Within r²SCAN+rVV10 with HSE06 band edges, SrF2(110) [Fm-3m] covered by KTaO3(110) [Pm-3m] is found to have a valence offset (film less substrate) of 2.32 eV and a conduction offset (film less substrate) of -3.32 eV.
Within HSE06+SOC, a Ga0.5In0.5P/In0.3125Al0.125Ga0.5625As heterostructure on a (001) GaAs substrate is found to have an electron barrier from the first layer into the second of -0.317 eV, a hole barrier from the first layer into the second of -0.533 eV, a computed first layer's gap of 1.94 eV and a computed second layer's gap of 1.09 eV.
TlBr(110) [Pm-3m] on BaSnO3(100) [Pm-3m], lattice match 3 was studied in r²SCAN+rVV10, where its work of separation equals 0.600 J/m², its shortest distance across equals 2.68 Å and its interface dipole equals 0.202 eV.
Within r²SCAN+rVV10, TaS3(10-1) [P21/m] on W(110) [Im-3m] is found to have a work of separation of 2.11 J/m², a shortest distance across of 2.29 Å and a contact potential of -0.141 eV.
Within r²SCAN+rVV10 with HSE06 band edges, Amm2 BaTiO3(010) on Pm-3m RbAu(110), fit 3 is found to have a valence offset (film less substrate) of -2.91 eV and a conduction offset (film less substrate) of 0.424 eV.
KHoS2(0001) [R-3m] on BaSnO3(100) [Pm-3m], lattice match 3 was studied in r²SCAN+rVV10, where its work of separation equals 0.710 J/m², its shortest distance across equals 2.70 Å and its interface dipole equals -2.41 eV.
Ag(100) [Fm-3m] on Bi2O2Se(101) [I4/mmm], lattice match 2 was studied in r²SCAN+rVV10 (remark: this method failed a lab check: work of separation), where its work of separation equals 0.767 J/m².
SiO2(001) [P41212] with a Nb3Sn(100) [Pm-3n] overlayer was studied in r²SCAN+rVV10 with HSE06 band edges (remark: this method failed a lab check: a barrier's change between two metals on one substrate), where its electron barrier equals 2.99 eV and its hole barrier equals 4.56 eV.
Pnma Pt3Ge2(100) on F-43m BeSe(110), fit 3 was studied in r²SCAN+rVV10 (remark: this method failed a lab check: work of separation), where its work of separation equals 1.32 J/m².
Within r²SCAN with HSE06 band edges, Ca in contact with GaAs(001) (remark: this method failed a lab check: a barrier's change between two contacts on one III–V crystal; this method failed a lab check: a barrier's change between two nitrides or other such compounds on Si or Ge) is found to have an electron barrier of -0.0742 eV and a hole barrier of 1.30 eV. Experiment gives Ca on GaAs a Schottky barrier for electrons of 0.56 eV (300 K, n-type; average where reported values spread).
Within r²SCAN, tetragonal BaTi2Nb2O6 [#123] is found to have a formation energy of -2.9 eV per atom.
an In0.8125Al0.1875As0.1875P0.8125/In0.875Ga0.125As0.4375P0.5625 heterostructure on a (001) InP substrate was studied in HSE06+SOC, where its electron barrier from the first layer into the second equals -0.364 eV, its hole barrier from the first layer into the second equals -0.217 eV, its computed first layer's gap equals 1.52 eV and its computed second layer's gap equals 0.939 eV.
ZnS(110) [F-43m] on Y3TaO7(100) [C2221] was studied in r²SCAN+rVV10, where its work of separation equals 0.844 J/m², its shortest distance across equals 1.92 Å and its interface dipole equals 1.79 eV.
Within HSE06+SOC, a Hg0.25Cd0.1875Mg0.5625S/Zn0.5625Mg0.4375S0.5625Se0.4375 heterostructure on a (001) GaAs substrate is found to have an electron barrier from the first layer into the second of 0.796 eV, a hole barrier from the first layer into the second of -0.189 eV, a computed first layer's gap of 2.57 eV and a computed second layer's gap of 3.17 eV.
Within r²SCAN+rVV10, Cu(110) [Fm-3m] on Au(110) [Fm-3m], lattice match 3 is found to have a work of separation of 3.04 J/m², a shortest distance across of 2.49 Å and a contact potential of -0.481 eV.
Within r²SCAN+rVV10 with HSE06 band edges, MoTe2(0001) [P63/mmc] covered by ScAuSn(110) [F-43m] is found to have a valence offset (film less substrate) of 0.937 eV and a conduction offset (film less substrate) of -0.116 eV.